Relaxed structures from a DFT study of the ligand transfer F* + NbCl5 → Cl* + NbFCl4, which hands Cl to a top Hf atom (originally bonded to 5 F and 3 O) on fluorinated monoclinic HfO2(-111), with 18.3 F per nm²

They can include metastable forms and reference structures, such as a clean host or a free molecule. Learned potentials proposed many of the starting structures, and made any amorphous part.

A slab (Cl5F48Hf36NbO48), relaxed in r2SCAN+rVV10 with the first 48 atoms held:
138
Lattice="11.8704 0 0 -4.9449 11.0328 0 0 0 27.5" pbc="T T F"
F 9.338 1.95 6.002
F 3.736 5.632 6
F -1.868 9.308 6
F 6.496 1.331 6.55
F 0.893 5.012 6.549
F 7.156 8.689 6.55
F 2.478 2.904 6.79
F 8.741 6.584 6.793
F 3.136 10.257 6.793
F -0.059 2.375 6.91
F 6.208 6.051 6.912
F 0.603 9.726 6.913
F 7.902 3.656 7.112
F 2.297 7.333 7.113
F -3.308 11.009 7.113
F 10.588 0.273 7.436
F 4.982 3.952 7.436
F -0.624 7.63 7.437
O 4.238 0.622 7.831
Hf 9.644 2.478 7.787
O -1.368 4.301 7.831
Hf 4.039 6.155 7.787
O 4.898 7.978 7.832
Hf -1.566 9.832 7.786
Hf 6.326 0.195 8.047
Hf 0.721 3.875 8.045
Hf 6.986 7.552 8.046
Hf 3.796 2.488 8.232
Hf -1.809 6.166 8.234
Hf 4.457 9.844 8.233
F 8.348 0.873 8.5
F 2.743 4.551 8.499
F -2.862 8.229 8.502
Hf 0.484 0.349 8.714
Hf 6.749 4.027 8.713
Hf 1.143 7.705 8.713
F 1.806 2.053 8.871
O 5.873 2.157 8.941
F 8.072 5.729 8.873
O 0.267 5.835 8.941
F 2.467 9.407 8.875
O 6.533 9.512 8.942
O -0.677 2.062 9.205
O 5.588 5.74 9.205
O -0.017 9.419 9.206
O 8.494 3.226 9.455
O 2.889 6.904 9.455
O -2.716 10.583 9.456
O 3.808 2.926 10.198
O -1.796 6.592 10.163
O 4.47 10.271 10.171
O 6.596 0.248 10.519
O 0.979 3.82 10.473
O 7.304 7.552 10.478
O 0.206 0.237 10.815
O 6.491 3.934 10.817
O 0.854 7.633 10.8
Hf -0.053 5.628 11.055
Hf 6.171 9.31 11.077
Hf 5.441 2.018 11.155
O -1.399 4.087 11.247
O 4.898 7.764 11.185
O 4.179 0.428 11.258
Hf -0.302 2.31 11.296
Hf 5.977 5.988 11.295
Hf 0.372 9.682 11.315
O 9.611 1.686 11.536
Hf 8.549 3.493 11.482
Hf 2.921 7.151 11.523
Hf -2.684 10.809 11.499
O 4.077 5.368 11.601
O -1.574 9.018 11.588
Hf 8.338 0.104 11.692
Hf -2.839 7.436 11.704
Hf 2.751 3.832 11.795
O 1.731 1.815 11.992
O 8.019 5.522 12.033
O 2.394 9.23 11.968
O 1.677 5.594 12.124
O 7.253 1.951 12.396
O -3.989 9.22 12.371
O -1.17 6.414 12.618
O 5.133 10.22 12.626
O 4.486 2.887 12.749
O -0.271 2.631 13.395
O 6.039 6.279 13.393
O 0.451 10.087 13.354
O 3.523 7.643 13.502
O 8.892 3.695 13.625
O -2.37 10.977 13.595
O 2.355 3.542 13.846
F 0.794 7.528 13.76
O -3.141 7.255 13.896
O 3.043 10.985 13.862
Hf 1.514 1.763 14.05
Hf 7.766 5.447 14.145
Hf 2.14 9.06 14.106
F 6.381 3.773 14.206
F 0.144 0.014 14.305
Hf 7.678 2.014 14.48
Hf -1.026 6.923 14.514
F 0.082 4.956 14.595
F 6.184 8.772 14.58
Hf -3.492 9.257 14.589
Hf 5.02 10.637 14.552
F 5.714 1.318 14.674
O 9.666 1.55 14.705
Hf 4.271 3.449 14.798
O -1.466 8.819 14.884
Hf 4.823 7.031 14.965
Hf -1.3 3.314 15.122
Hf -0.688 10.698 15.066
F 3.333 1.644 15.222
O 3.8 5.349 15.17
F -2.217 5.421 15.377
F 3.851 9.245 15.438
F 0.385 2.183 15.713
F 6.67 5.957 15.734
F 2.459 7.375 15.702
F 1.03 9.578 15.714
F 8.308 3.44 15.878
F -2.825 10.678 15.924
F 0.16 6.858 16.176
F 8.004 8.355 16.231
Hf 1.867 5.505 16.295
F 5.291 3.177 16.401
F 2.591 3.641 16.393
F 5.649 10.783 16.553
F 4.942 7.464 16.82
F 4.503 0.087 16.899
Cl 7.685 0.729 16.863
F 10.142 2.253 17.043
Cl -0.162 4.392 17.365
F 2.451 5.936 17.996
Nb 9.811 0.713 18.242
Cl 0.061 0.779 18.997
Cl 4.236 9.721 18.99
Cl 8.846 2.014 19.801

A slab (Cl5F48Hf36NbO48), relaxed in r2SCAN+rVV10 with the first 48 atoms held:
138
Lattice="11.8704 0 0 -4.9449 11.0328 0 0 0 27.5" pbc="T T F"
F 9.338 1.95 6.002
F 3.736 5.632 6
F -1.868 9.308 6
F 6.496 1.331 6.55
F 0.893 5.012 6.549
F 7.156 8.689 6.55
F 2.478 2.904 6.79
F 8.741 6.584 6.793
F 3.136 10.257 6.793
F -0.059 2.375 6.91
F 6.208 6.051 6.912
F 0.603 9.726 6.913
F 7.902 3.656 7.112
F 2.297 7.333 7.113
F -3.308 11.009 7.113
F 10.588 0.273 7.436
F 4.982 3.952 7.436
F -0.624 7.63 7.437
O 4.238 0.622 7.831
Hf 9.644 2.478 7.787
O -1.368 4.301 7.831
Hf 4.039 6.155 7.787
O 4.898 7.978 7.832
Hf -1.566 9.832 7.786
Hf 6.326 0.195 8.047
Hf 0.721 3.875 8.045
Hf 6.986 7.552 8.046
Hf 3.796 2.488 8.232
Hf -1.809 6.166 8.234
Hf 4.457 9.844 8.233
F 8.348 0.873 8.5
F 2.743 4.551 8.499
F -2.862 8.229 8.502
Hf 0.484 0.349 8.714
Hf 6.749 4.027 8.713
Hf 1.143 7.705 8.713
F 1.806 2.053 8.871
O 5.873 2.157 8.941
F 8.072 5.729 8.873
O 0.267 5.835 8.941
F 2.467 9.407 8.875
O 6.533 9.512 8.942
O -0.677 2.062 9.205
O 5.588 5.74 9.205
O -0.017 9.419 9.206
O 8.494 3.226 9.455
O 2.889 6.904 9.455
O -2.716 10.583 9.456
O 3.81 2.92 10.196
O -1.796 6.6 10.165
O 4.47 10.274 10.167
O 6.603 0.247 10.512
O 0.972 3.831 10.463
O 7.294 7.537 10.477
O 0.201 0.244 10.809
O 6.497 3.929 10.814
O 0.857 7.638 10.803
Hf -0.07 5.637 11.064
Hf 6.179 9.304 11.069
Hf 5.451 2.015 11.155
O -1.412 4.091 11.247
O 4.901 7.757 11.217
O 4.186 0.434 11.262
Hf -0.29 2.312 11.282
Hf 5.965 5.977 11.285
Hf 0.375 9.688 11.311
Hf 8.545 3.477 11.482
O 4.052 5.369 11.547
Hf 2.913 7.15 11.521
Hf -2.689 10.812 11.51
O 9.624 1.683 11.566
O -1.556 9.024 11.589
Hf 8.337 0.104 11.699
Hf -2.841 7.464 11.713
Hf 2.743 3.837 11.773
O 1.733 1.826 11.985
O 8.022 5.519 12.034
O 2.396 9.233 11.981
O 1.665 5.6 12.129
O -3.964 9.228 12.321
O 7.256 1.939 12.415
O -1.178 6.428 12.644
O 5.09 10.179 12.602
O 4.53 2.932 12.743
O -0.246 2.73 13.359
O 5.945 6.094 13.394
O 0.47 10.107 13.354
O 3.495 7.622 13.525
O -2.326 11.017 13.592
O 8.862 3.65 13.66
F 0.16 0.109 13.831
O 2.377 3.549 13.817
F 0.765 7.569 13.826
O -3.19 7.289 13.881
O 3.082 10.995 13.887
Hf 1.535 1.765 14.059
Hf 7.747 5.461 14.104
Hf 2.167 9.086 14.112
F 6.212 8.564 14.309
F 6.447 3.715 14.387
Hf 7.716 1.949 14.542
Hf -1.079 6.993 14.534
Hf 5.159 10.61 14.513
F 0.177 5.028 14.635
F 5.717 1.34 14.691
Hf -3.613 9.297 14.716
Hf 4.271 3.48 14.761
O 9.741 1.488 14.859
O -1.524 8.874 14.899
Hf -1.297 3.335 15.003
Hf 4.8 7.004 14.971
Hf -0.692 10.725 15.022
F 3.345 1.688 15.224
O 3.722 5.352 15.212
F -2.234 5.418 15.295
F 3.939 9.277 15.448
F 0.305 2.06 15.664
F 6.674 5.987 15.718
F 2.417 7.402 15.745
F 1.044 9.627 15.7
F 6.528 10.24 15.946
F -2.865 10.769 15.907
F 8.534 3.261 16.011
Hf 1.755 5.499 16.208
F 0.048 6.841 16.247
F 8.147 8.188 16.256
F 2.395 3.637 16.365
F 7.581 0.887 16.451
F 5.134 3.228 16.457
F 4.923 7.447 16.822
F 4.503 0.103 16.879
Cl -0.473 4.17 17.262
Cl 10.042 0.981 18.017
F 2.123 5.879 17.992
Cl 2.237 9.535 18.316
Nb 7.867 0.613 18.506
Cl 6.4 2.267 18.78
Cl 8.314 0.457 20.726

A slab (ClF47Hf36O48), relaxed in r2SCAN+rVV10 with the first 48 atoms held:
132
Lattice="11.8704 0 0 -4.9449 11.0328 0 0 0 27.5" pbc="T T F"
F 9.338 1.95 6.002
F 3.736 5.632 6
F -1.868 9.308 6
F 6.496 1.331 6.55
F 0.893 5.012 6.549
F 7.156 8.689 6.55
F 2.478 2.904 6.79
F 8.741 6.584 6.793
F 3.136 10.257 6.793
F -0.059 2.375 6.91
F 6.208 6.051 6.912
F 0.603 9.726 6.913
F 7.902 3.656 7.112
F 2.297 7.333 7.113
F -3.308 11.009 7.113
F 10.588 0.273 7.436
F 4.982 3.952 7.436
F -0.624 7.63 7.437
O 4.238 0.622 7.831
Hf 9.644 2.478 7.787
O -1.368 4.301 7.831
Hf 4.039 6.155 7.787
O 4.898 7.978 7.832
Hf -1.566 9.832 7.786
Hf 6.326 0.195 8.047
Hf 0.721 3.875 8.045
Hf 6.986 7.552 8.046
Hf 3.796 2.488 8.232
Hf -1.809 6.166 8.234
Hf 4.457 9.844 8.233
F 8.348 0.873 8.5
F 2.743 4.551 8.499
F -2.862 8.229 8.502
Hf 0.484 0.349 8.714
Hf 6.749 4.027 8.713
Hf 1.143 7.705 8.713
F 1.806 2.053 8.871
O 5.873 2.157 8.941
F 8.072 5.729 8.873
O 0.267 5.835 8.941
F 2.467 9.407 8.875
O 6.533 9.512 8.942
O -0.677 2.062 9.205
O 5.588 5.74 9.205
O -0.017 9.419 9.206
O 8.494 3.226 9.455
O 2.889 6.904 9.455
O -2.716 10.583 9.456
O 3.805 2.922 10.198
O -1.796 6.599 10.168
O 4.475 10.28 10.164
O 6.604 0.248 10.509
O 0.977 3.827 10.477
O 7.296 7.539 10.479
O 0.2 0.244 10.808
O 6.497 3.936 10.809
O 0.859 7.638 10.805
Hf 5.435 2.018 11.149
Hf -0.065 5.642 11.072
Hf 6.183 9.303 11.072
O 4.187 0.429 11.242
O -1.402 4.091 11.243
O 4.897 7.759 11.206
Hf -0.282 2.306 11.296
Hf 5.963 5.98 11.287
Hf 0.378 9.69 11.311
Hf 8.557 3.498 11.462
Hf 2.915 7.149 11.528
Hf -2.687 10.816 11.512
O 9.623 1.69 11.589
O 4.054 5.363 11.566
O -1.549 9.023 11.596
Hf 8.343 0.092 11.684
Hf -2.837 7.465 11.717
Hf 2.738 3.828 11.791
O 1.73 1.815 12.007
O 8.022 5.522 12.037
O 2.398 9.237 11.981
O 1.665 5.601 12.139
O -3.962 9.229 12.323
O 7.255 1.955 12.381
O 5.087 10.179 12.6
O -1.181 6.43 12.652
O 4.529 2.899 12.757
O -0.247 2.71 13.381
O 5.955 6.135 13.39
O 0.496 10.143 13.358
O 3.488 7.629 13.523
O 8.885 3.662 13.639
O -2.296 11.003 13.574
F 0.153 0.115 13.816
O 2.372 3.531 13.822
F 0.733 7.614 13.83
O -3.188 7.294 13.892
O 3.093 11.017 13.894
Hf 1.563 1.731 14.105
Hf 7.741 5.471 14.112
Hf 2.168 9.092 14.125
F 6.413 3.739 14.299
F 6.221 8.589 14.307
Hf 7.733 2.006 14.413
Hf -1.098 7 14.549
Hf 5.155 10.631 14.519
F 0.163 5.043 14.626
Hf -3.619 9.327 14.708
Hf 4.265 3.537 14.784
F 5.891 1.298 14.926
O -1.535 8.897 14.921
O 9.698 1.497 14.961
Hf -1.28 3.329 15.009
Hf 4.807 7.036 14.974
Hf -0.664 10.724 15.031
F 3.442 1.683 15.187
O 3.699 5.398 15.2
F -2.25 5.403 15.302
F 3.951 9.269 15.428
F 0.3 2.057 15.671
F 6.665 5.996 15.715
F 2.374 7.426 15.738
F 1.12 9.716 15.733
F -3.001 10.926 15.81
F 8.339 3.224 15.969
F 6.474 10.266 15.962
Hf 1.747 5.517 16.223
F 2.411 3.641 16.321
F 0.025 6.836 16.254
F 8.137 8.246 16.259
F 5.144 3.289 16.456
F 4.912 7.445 16.823
F -0.629 10.964 16.908
Cl -0.49 4.149 17.251
F 2.13 5.849 17.999
